Computed values

According to r2SCAN+rVV10, I41md NbAs(103) on Fm-3m Mg2Sn(111), fit 2 (remark: this method failed a lab check: work of separation) has a work of separation of 0.971 J/m².

According to r2SCAN+rVV10, Pnnm RuAs2(001) on P63mc ZnO(10-10) has a work of separation of 1.68 J/m², a shortest distance across of 1.97 Å and an interface dipole of 0.266 eV.

According to r2SCAN+rVV10, P63/mmc Hf(10-11) on top of Fm-3m Au(110), lattice match 3 has a work of separation of 4.15 J/m², a shortest distance across of 2.74 Å and a contact potential of -0.977 eV.

According to r2SCAN+rVV10, Pnma P2O5(100) on Fm-3m KCl(110) has a work of separation of 0.128 J/m², a shortest distance across of 2.66 Å and an interface dipole of 0.177 eV.